Calculated properties

iridium grain-boundary diffusion along the CSL Σ5 (310)[001] symmetric tilt boundary in face-centred cubic rhodium by r²SCAN (remark: this method missed its lab check) → segregation energy referenced to the solute's lowest-energy site in bulk Rh (negative values favor segregation) -0.05 eV